First-principles data

| Crystal | Space group | Case | Functional | Remark | Result |
|---|---|---|---|---|---|
| reaction Al(acac)(CH3)2* → Al(CH3)2* + acac* on Mo(321) | - | acac: acetylacetonate | rev-vdW-DF2 | this method missed its lab check; the barrier may be far too high, as the path may not begin at the reactant's lowest pose | E$_{TS}$ − E$_{IS}$, with the adsorbed reactant as initial state 0.91 eV; energy of the activated complex relative to the reactant in the gas phase -2.68 eV |
| rhombohedral yttrium oxyfluoride | - | W in an interstitial position ($\mathrm{W_{i}}$) | DD-RSH-CAM | this charge state isn't settled | W–O nearest-neighbour bond length for charge 0 2.25 Å |
| amorphous In-Ga-Zn-O (In:Ga:Zn = 2:1:3) | - | O atom (bonded to 2 In and 1 Ga; 3.01 Å from the defect) at interstitial H (charge +1; as a hydroxyl; nearest metals Zn at 2.5 Å, Zn at 2.5 Å, In at 2.7 Å, Zn at 2.7 Å and In at 3.0 Å) | r2SCAN | such values missed their lab check; a learned potential made the glass; the sign means little, as η is near 1 | ¹⁷O quadrupole coupling C_Q (eQV_zz/h) -4.77 MHz; quadrupole asymmetry parameter η 0.91 |
| P42/nmc-phase Hf$_{0.5}$Zr$_{0.5}$O$_2$ with 6.25% Ge cation substitution and uncompensated vacancies on 3.12% of the O sites | - | unstressed, disorder represented by a single Hf$_{15}$Zr$_{15}$Ge$_2$O$_{62}$ quasirandom cell | r2SCAN | the same calculation in r2SCAN+rVV10 missed its lab check; the tetragonal cell is distorted, and is tetragonal only on average; the cell is held, and may deform if free | average clamped static dielectric constant 35.1; smallest eigenvalue of the static ε$_r$ tensor at zero strain change 19.0; ε$_2$^S (static, ε$_1$^S ≤ ε$_2$^S ≤ ε$_3$^S, principal values) 36.0; highest principal static relative permittivity at constant strain 50.4 |
| diamond cubic Si | Fd-3m | Ge on Si's site next to a vacancy of Si, charge -1, spin 3/2, about C3v symmetry | DD-PBE0 on HSE06 geometries | such values missed their lab check; the ground state is unsure; not corrected for spin contamination; values under 150 MHz may be the supercell's | spin-spin contribution to the zero-field splitting D 88 MHz; unsigned ZFS E value (electron spin dipolar term only) 0.00 MHz |
| methylated amorphous SiO2 (a model of SiOCH), with 2.8 Si-CH3 and 1.4 OH per nm² | - | (3-aminopropyl)triethoxysilane adsorbed, 1.45 nm² cell, gas at 10 Pa | transition-state theory on optB88-vdW//r2SCAN+rVV10 | not checked against measurements; one patch of a glass that a learned potential made; the slab may have a lower form | base-10 logarithm of the equilibrium fractional coverage of the intact adsorbate at 250 °C, without reactions -2.0 |
| NiB | Cmcm | - | RPBE | not checked against measurements | A$_{FS}$ (sum of spin-up and spin-down) 27.1 Å⁻²; average Fermi velocity 5.16 ×10⁵ m/s; density of states at the Fermi level 0.294 states/(eV atom) |
| complex of one oxygen vacancy and 2 hydrogen atoms near the a-Al$_2$O$_3$/a-InGaZnO$_4$ interface | - | depth in a-Al$_2$O$_3$ = 5.1 Å, relative to interface 1 | HISS | one site in one model; shallow levels aren't counted; the passivant doesn't stay bonded at the defect | q(E$_F$ = E$_{VBM}$), a-InGaZnO$_4$ 4 e; defect charge state with the Fermi level at the conduction band edge of amorphous InGaZnO$_4$ 2 e |